First-principles data

## the gas-phase dissociative electron attachment e⁻ + CHFClI → CHFI + Cl⁻
PBE0-D3(BJ)//ωB97X-D3(BJ) results
remark: not checked against measurements
0 K thermochemical limit for the reaction: -0.16 eV

## electron-impact ion-pair formation from gas-phase LaCl₃(NH₃) producing LaCl₃⁻ and NH₃⁺
r2SCAN-D4//ωB97X-D3(BJ) results
remark: not checked against measurements
0 K thermochemical limit for the reaction: 9.64 eV

## the gas-phase dissociative ionization e⁻ + GaOCl → GaO + Cl⁺ + 2 e⁻
PBE0-D3(BJ)//ωB97X-D3(BJ) results
remark: not checked against measurements
0 K thermochemical limit for the reaction: 16.60 eV

## gas-phase dissociative ionization e⁻ + SnMe2(NH2)2 → SnMe2(NH2) + NH2⁺ + 2 e⁻
r2SCAN-D4//ωB97X-D3(BJ) results
remark: not checked against measurements
0 K thermochemical limit for the reaction: 14.02 eV

## electron-impact dissociative attachment of MoF₃Cl₃ gas forming MoF₃Cl₂ and Cl⁻
PBE0-D3(BJ)//ωB97X-D3(BJ) results
remark: not checked against measurements
0 K thermochemical limit for the reaction: -1.90 eV

## gas-phase electron-impact dissociative ionization ReI₄ + e⁻ → I⁺ + ReI₃ + 2e⁻
ωB97M-V//ωB97X-D3(BJ) results
remark: not checked against measurements; includes a large, rough spin-orbit shift
0 K thermochemical limit for the reaction: 12.27 eV

## gas-phase dissociative electron attachment e⁻ + SiCl2(OEt) → SiCl(OEt) + Cl⁻
PBE0-D3(BJ)//ωB97X-D3(BJ) results
remark: not checked against measurements
0 K thermochemical limit for the reaction: -0.67 eV

## the gas-phase dissociative ionization e⁻ + HfF4(AsH3) → HfF4 + AsH3⁺ + 2 e⁻
PBE0-D3(BJ)//ωB97X-D3(BJ) results
remark: not checked against measurements
0 K thermochemical limit for the reaction: 10.01 eV